DFT results

According to PBE, monoclinic Mg2Hg2Se3Te (space group Pm, No. 6) has a me* of 0.07 m_0. At the r2SCAN level, orthorhombic BaPbPI (space group Pmm2, No. 25) (remark: doubtful: the gap is so narrow that the bands may be inverted) shows a me* of 0.55 m_0. According to PBEsol, tetragonal lanthanum copper oxytelluride (LaCuOTe) (space group P4/nmm, No. 129) has a me* of 0.43 m_0. According to r2SCAN, tetragonal RbKNb2O6 (space group P4/mmm, No. 123) (uniaxial strain ε = +1.6% along [001]) has a me* of 0.42 m_0. According to WC, trigonal Ga5AlP4As2 (space group P3m1, No. 156) has a me* of 0.21 m_0. According to PW91, monoclinic HfMoO5 (space group Pm, No. 6) (-0.75% (001) biaxial strain) (remark: doubtful) has a me* of 0.72 m_0. At the PBEsol level, BaCaZr2O6 (space group I-42m) shows a me* of 0.97 m_0. According to r2SCAN, trigonal Ag2PtF6 (space group P-3m1, No. 164) has a me* of 1.30 m_0. According to PBE, monoclinic Sc3InN4 (space group C2/m, No. 12) (-0.8% (100) biaxial strain) has a me* of 0.49 m_0. At the r2SCAN+D3(BJ) level, orthorhombic TiF2Cl2 (space group Cmmm, No. 65) (+1% (010) biaxial strain) (remark: doubtful) shows a me* of 1.55 m_0. At the revPBE level, tetragonal CaPbTe2 (space group P4/mmm, No. 123) shows a me* of 0.14 m_0. According to PBE, half-Heusler HfNiSi (+3% (001) biaxial strain) has a me* of 0.84 m_0. According to LDA, cubic CaMgFeH6 (space group F-43m, No. 216) has a me* of 0.85 m_0. According to PBE, tetragonal Rb3TaSe4 (space group I-42m, No. 121) has a me* of 0.99 m_0. At the r2SCAN level, tetragonal NaGaSe2 (space group I-42d, No. 122) shows a me* of 0.24 m_0. According to PBEsol, ZrSiO4 (space group P4/nbm) (+3% shear strain between [100] and [001]) (remark: doubtful) has a me* of 1.94 m_0. At the BLYP level, monoclinic GeSiO4 (space group Cc, No. 9) shows a me* of 0.53 m_0. According to r2SCAN, tetragonal BaCaTi2O6 (space group P4/mmm, No. 123) has a me* of 0.62 m_0. According to r2SCAN, 14H-carborundum (uniaxial ε_[1-100] = +1.6%, ε⊥ = 0) has a me* of 0.45 m_0. In the lab, unstrained SiC (phase not stated) shows an electron mass of 0.6 m_e. At the r2SCAN level, tetragonal yttrium oxide iodide (YOI) (space group P4/nmm, No. 129) shows a me* of 1.62 m_0. According to PBE, tetragonal Tl2In2IClBr2 (space group P4mm, No. 99) has a me* of 0.20 m_0. At the PBE+D3 level, rhombohedral Cd5S4Se (space group R3m, No. 160) shows a me* of 0.11 m_0. At the PBEsol level, monoclinic HfGeSi4N8 (space group Pm, No. 6) (-2.4% (001) biaxial strain) (remark: doubtful) shows a me* of 1.28 m_0. According to PBEsol, monoclinic BaPbZr2O6 (space group Cm, No. 8) (-2.25% (100) biaxial strain) has a me* of 0.60 m_0.